compound	case	functional	remark	lowest principal static dielectric constant	intermediate principal static relative permittivity	static dielectric constant ε$_s$ (largest principal component)
perovskite CaTiO$_3$:La,N (1 La_Ca + 1 N_O per 8 f.u.)	lowest arrangement found, stress-free, space group P1, pseudocubic axes a ≤ b ≤ c, single domain at 0 K and fixed strain	LDA	the same calculation in r2SCAN+rVV10 missed its lab check; functionals disagree on how polar it is; the cell is polar, so this may be a frozen ferroelectric's response; r2SCAN+rVV10 overestimates undoped CaTiO3's permittivity	119	168	224
rutile-type TiO$_2$ with 1 substitutional Mg on the Ti sublattice and 1 vacancy on the O sublattice per 8-formula-unit cell	lowest arrangement found, (101) film clamped to the lattice of MoO2, space group P1, the ideal rutile cell's axes, single domain at 0 K and fixed strain	GGA-PBEsol	the same calculation in r2SCAN+rVV10 missed its lab check; for one orientation of the dopants; the cell is polar, so this may be a frozen ferroelectric's response; undoped rutile TiO2 comes out much too soft	62.1	78.8	206
zinc- and antimony-doped TiO$_2$ anatase (1 Zn and 2 Sb in place of titanium in 8 formula units)	lowest arrangement found, stress-free, space group P2, the ideal anatase cell's axes a ≤ b, single domain at 0 K and fixed strain	GGA-PBEsol	the same calculation in r2SCAN+rVV10 missed its lab check	19.6	28.8	37.0
rutile TiO2 with 1 In for Ti and 1 P for Ti in 8 formula units	lowest arrangement found, stress-free, space group Cm, the ideal rutile cell's axes a ≤ b, single domain at 0 K and fixed strain	LDA	the same calculation in r2SCAN+rVV10 missed its lab check; the cell is polar, so this may be a frozen ferroelectric's response; undoped rutile TiO2 comes out much too soft	63.1	79.5	130
perovskite SrTiO$_3$ with 5 Ti replaced by Sn in a supercell of 8 formula units	one quasi-random cell, stress-free, space group P1, pseudocubic axes a ≤ b ≤ c, single domain at 0 K and fixed strain	GGA-PBEsol	the same calculation in r2SCAN+rVV10 missed its lab check; the cell is polar, so this may be a frozen ferroelectric's response; omits the quantum motion that keeps real SrTiO3 non-polar	25.8	31.3	34.4
rutile TiO2 with 2 B for Ti and 1 O vacancy in 12 formula units	lowest arrangement found, stress-free, space group P1, the ideal rutile cell's axes a ≤ b, single domain at 0 K and fixed strain	GGA-PBEsol	the same calculation in r2SCAN+rVV10 missed its lab check; the rutile cell is partly reconstructed; the rutile cell can't hold a distortion that may lower it; the cell is polar, so this may be a frozen ferroelectric's response; undoped rutile TiO2 comes out much too soft	67.0	88.8	95.5
rutile TiO2	(110) film at +3% biaxial strain, space group Ima2, the ideal rutile cell's axes a ≤ b, single domain at 0 K and fixed strain	LDA	the same calculation in r2SCAN+rVV10 missed its lab check; the cell is polar, so this may be a frozen ferroelectric's response; undoped rutile TiO2 comes out much too soft	88.0	153	342
(Al, F) co-doped rutile TiO$_2$ with 1 Al replacing Ti and 1 F replacing O in 8 formula units	lowest arrangement found, (110) film clamped to the lattice of SnO2, space group P1, the ideal rutile cell's axes a ≤ b, single domain at 0 K and fixed strain	LDA	the same calculation in r2SCAN+rVV10 missed its lab check; the cell is polar, so this may be a frozen ferroelectric's response; undoped rutile TiO2 comes out much too soft	36.2	40.5	76.9
anatase TiO$_2$ co-doped with 2 La on Ti and 2 Cl on O sites per 8 formula units	lowest arrangement found, stress-free, space group P-1, the ideal anatase cell's axes a ≤ b, single domain at 0 K and fixed strain	r2SCAN+rVV10 with PBEsol's Born charges and ε∞	this method missed its lab check; the anatase cell is probably only metastable; the anatase cell is partly reconstructed	12.6	16.8	28.5
rutile TiO$_2$ with 1 Ti replaced by Er and 1 interstitial hydrogen in a supercell of 8 formula units	lowest arrangement found, stress-free, space group P1, the ideal rutile cell's axes a ≤ b, single domain at 0 K and fixed strain	GGA-PBEsol	the same calculation in r2SCAN+rVV10 missed its lab check; the cell is polar, so this may be a frozen ferroelectric's response; undoped rutile TiO2 comes out much too soft	30.2	78.3	110
Sr$_3$Ti$_2$O$_7$:La,Na (RP structure, 2 La_Sr and 2 Na_Sr per 2 f.u.)	lowest arrangement found, stress-free, space group Cc, the ideal Ruddlesden-Popper cell's axes a ≤ b, single domain at 0 K and fixed strain	LDA	the same calculation in r2SCAN+rVV10 missed its lab check; a very soft mode makes the permittivity uncertain along one axis; the cell is polar, so this may be a frozen ferroelectric's response	17.6	68.0	78.3
rutile-type TiO$_2$ with 1 substitutional Ba on the Ti sublattice and 1 vacancy on the O sublattice per 8-formula-unit cell	lowest arrangement found, stress-free, space group Cm, the ideal rutile cell's axes a ≤ b, single domain at 0 K and fixed strain	LDA	the same calculation in r2SCAN+rVV10 missed its lab check; the rutile cell is partly reconstructed; undoped rutile TiO2 comes out much too soft	11.5	26.1	33.8